Simulation summary

| Compound | System | Theory | Remark | Nearest-neighbour Cl_ads–Mo_surf distance [Å] | Nearest-neighbour Cl_ads–Si_surf distance [Å] | Largest Mo-Cl bond length inside the adsorbate [Å] | Mo-O bond length of the adsorbed species [Å] |
|---|---|---|---|---|---|---|---|
| MoOCl4 on the Si-terminated (110) surface of Mo3Si precovered with 7.4 Cl/nm² | in-plane cell area 1.35 nm² | rev-vdW-DF2 | the layer rearranges into a higher form than its reference, and a lower one may exist | 2.50 | 2.31 | 2.45 | 1.66 |